Computed values

Calculations on HfTiSbSe6 (P2_1/m, No. 11) with r2SCAN+rVV10 (remark: the magnetic order is undecided) yield a largest local moment of 0.11 μ_B, a magnetization of 0.00 T, a magnitude of the spin polarization at the Fermi level of 23 % and an energy by which FM order is favored over the best competing order of 1 meV per magnetic atom.
Calculations on Sr8Ni4O15 (Pmmm, No. 47) with r2SCAN (remark: the magnetic order is undecided) yield a largest local moment of 0.83 μ_B, a magnetization of 0.08 T, a magnitude of the spin polarization at the Fermi level of 37 % and an energy by which FM order is favored over the best competing order of 0.0 meV per magnetic atom.
With r2SCAN+rVV10, we obtain for V3Te2Se (Cmcm, No. 63) a largest local moment of 2.51 μ_B, a magnetization of 0.00 T and an energy by which FM order is favored over the best competing order of -145 meV per magnetic atom.
With r2SCAN+U, we obtain for HfTi2O5 (Cmcm, No. 63) a largest local moment of 0.69 μ_B, a magnetization of 0.00 T and an energy by which FM order is favored over the best competing order of -6 meV per magnetic atom.